| crystal | space group | theory | ΔEf [eV atom⁻¹] |
|---|---|---|---|
| TlMn2S4 | P2/m | HSEsol | -0.6 |